PBE+D3 run on ordered Ga₀.₅Al₀.₅P (R3m), phosphorus-site sulfur (SP) (next to 3 Al and 1 P), 1 in 14 (remark: doubtful: it includes the strain energy of another functional's geometry) finished: substitution energy = 0.10 eV
r²SCAN run on Mg₄Ag₃Au (Im3̄m), magnesium-site cadmium (CdMg), 1 in 16 finished: substitution energy = 0.39 eV
PBEsol run on Zn₅S₂Se₂Te (Imm2), selenium-site antimony (SbSe) (site 2 of 2), 1 in 6 finished: substitution energy = 2.56 eV
r²SCAN run on BaSr₂Ti₃O₉ (P3̄m1), titanium-site vanadium (site 1 of 2), 1 in 9 finished: substitution energy = 2.43 eV
PBE run on Mo₇CrN₈ (Cm), nitrogen-site fluorine (FN) (site 5 of 6), 1 in 16 finished: substitution energy = -0.13 eV
SevenNet-l3i5 (machine-learned potential) run on Cd₂ZnTe₃ (I4̄m2), zinc-site copper (CuZn), 1 in 5 finished: substitution energy = 0.86 eV
PET-OMat-S (machine-learned potential) run on TaNbS₂Se₂ (P6̄m2), niobium-site scandium (ScNb), 1 in 4 (remark: doubtful: it includes the strain energy of another functional's geometry) finished: substitution energy = -0.43 eV
MACE-MPA-0 (machine-learned potential) run on ordered Ta₀.₅Nb₀.₅N (Imm2), nitrogen-site oxygen (ON) (next to 4 Nb and 2 Ta), 1 in 16 finished: substitution energy = -0.49 eV